Q: What does PBEsol+SOC give for B2 NpAs?
A: The net spin moment is 1.78 Bohr magnetons per atom.

Q: What does DFT-HSE06 give for Mn$_{2}$SnS$_{6}$ (No. 12)?
A: The net spin moment is 0.67 Bohr magnetons per atom.

Task: estimate the DFT-r2SCAN result for a (110)-oriented zircon-type HoVO$_{4}$ surface (7.5 Å film).
Answer: net spin moment 0.67 Bohr magnetons per atom

Task: estimate the DFT-HSE06 result for a (110)-oriented CoCu$_{3}$Al surface (No. 107) (3.8 Å film) (remark: doubtful: the result may owe much to the strain of another method's geometry).
Answer: net spin moment 0.38 Bohr magnetons per atom

Q: What does HSE06+D3(BJ) give for a freestanding sheet of TaMnTe$_{2}$ (No. 14) (1 layer)?
A: The net spin moment is 0.69 Bohr magnetons per atom.

Q: What does DFT-r2SCAN give for a (010)-oriented MnFe$_{4}$ surface (No. 69) (3.9 Å film)?
A: The net spin moment is 2.67 Bohr magnetons per atom.

Task: estimate the DFT-PBEsol result for a (001) thin film of MnAsSe (about 8 Å thick (on the ordered crystal's own axes), with Sb for the outermost As).
Answer: net spin moment 0.64 Bohr magnetons per atom

Q: What does DFT-r2SCAN give for Co$_{2}$Ni$_{3}$Al$_{3}$ (No. 38)?
A: The net spin moment is 0.29 Bohr magnetons per atom.